First-principles data

tetragonal In4As3Te (I-42m, No. 121), (110) surface by r²SCAN+rVV10 → surface energy 0.57 J/m2